Calculated properties

WC run on cubic AlAs, (111) plane strained biaxially by -0.5% finished: computed smallest direct gap = 1.894 eV [experimental value: unstrained AlAs (zincblende, F-43m): smallest direct gap 2.95 eV (300 K)]
HSE06 run on monoclinic Ba1 O6 Sr1 Te1 Zn1 [Cm] finished: computed smallest direct gap = 3.058 eV
evGW0@r²SCAN run on SrMgO2 [P4/nmm] finished: computed smallest direct gap = 5.773 eV
GW (G0W0 from PBE) run on tetragonal As1 Ba1 F1 Zn1 [P4/nmm] finished: computed smallest direct gap = 0.901 eV
HSEsol run on orthorhombic O2 Sr1 [Cmcm] finished: computed smallest direct gap = 4.725 eV
HSE06 run on tetragonal Ag4 Se4 Ti1 [I-42m] finished: computed smallest direct gap = 2.403 eV
r²SCAN+SOC run on Ge5S2Se3 [R-3m] (remark: doubtful: the gap is so narrow that the bands may be crossed or inverted) finished: computed smallest direct gap = 0.051 eV
HSEsol run on rhombohedral O1 S1 Sr2 [R-3m] finished: computed smallest direct gap = 3.781 eV
HSE06 run on SrCa5O6 [C2/m], -1% biaxial strain in the (001) plane finished: computed smallest direct gap = 5.460 eV
HISS+SOC run on rhombohedral ordered MgS0.5Se0.5 [R-3m] finished: computed smallest direct gap = 4.236 eV
MN12-SX run on SrMoSe4 [I41/a] finished: computed smallest direct gap = 1.220 eV
AM05 run on CuPbAsO4 [P-1], +1.5% biaxial strain in the (001) plane finished: computed smallest direct gap = 2.076 eV